Crystal	Symmetry	Theory	Least plasma energy over polarisations [eV]	Ratio of the second-greatest to the greatest of the three principal plasma energies	Share of sunlight that a flat surface absorbs [%]	Contrast of the reflectance between polarisations at 555 nm [points]
Cu5S2Cl3	Cm, no. 8	DFT (r2SCAN)	1.32	0.61	69	4